anatase titania (space group I4_1/amd), zirconium on the titanium site (Zr_Ti)
functional: DFT-HSE06
shortest Zr–O bond length, q = 0: 2.03 angstrom
displacement of Zr from the lattice site in charge state 0: 0.00 angstrom